{"formula": "the fcc Al(111) / 8 C atoms per nm² / fcc Al(111) junction", "case": "listed from the bottom up, close-packed rows parallel, the two leads aligned", "xc": "r2SCAN", "remark": "an idealized interface", "minimum C–Al separation [Å]": 1.99}
{"formula": "a-HfO2 (6.7 OH/nm²)", "case": "C atom (bonded to 2 H and 2 C; one of 2 alike) of intact adsorbed BuOH, adsorbate coverage of 0.84 per nm²", "xc": "r2SCAN on r2SCAN+rVV10 geometries", "remark": "one small patch, and a learned potential made the glass", "initial-state Bader charge of C (no core hole) [e]": 0.06, "Bader charge of C with the core hole (hole charge included) [e]": -1.08, "core-hole-induced increase in the adsorbate's Bader electron count (overestimates CT)": 0.10, "spread of initial-state C 1s binding-energy shifts over like sites (maximum minus minimum) [eV]": 0.07}
{"formula": "gas-phase dissociative electron attachment e⁻ + Co(NMe2) → Co + NMe2⁻", "xc": "ωB97M-V//ωB97X-D3(BJ)", "remark": "not checked against measurements; a ground state's spin is unsure; spin-contaminated", "0 K thermochemical threshold energy [eV]": 1.96}
{"formula": "amorphous phase of In-Ga-Zn-O with 10:1:1 cation stoichiometry", "case": "In atom (bonded to 5 O; to 4 O without the defect; 3.19 Å from the defect) at an O vacancy (charge 0; the missing O was bonded to 3 In; nearest metals In at 1.4 Å, In at 2.1 Å, In at 2.2 Å, In at 3.2 Å and In at 3.6 Å)", "xc": "LAK on r2SCAN geometries", "remark": "such values missed their lab check, which had only other elements; a learned potential made the glass", "¹¹⁵In nuclear quadrupole coupling constant (C_Q) [MHz]": 281}